First-principles data

## amorphous InGaZnO4 quenched at 270 K/ps, O atom (bonded to 1 In, 1 Ga and 2 Zn; 3.67 Å from the defect) at interstitial H (charge +1; as a hydroxyl; nearest metals Zn at 2.4 Å, In at 2.6 Å, Ga at 2.6 Å, In at 2.8 Å and In at 2.9 Å)
DFT-r2SCAN results
remark: such values missed their lab check; a learned potential made the glass
¹⁷O quadrupole coupling constant (C_Q): -2.23 MHz
η (EFG): 0.62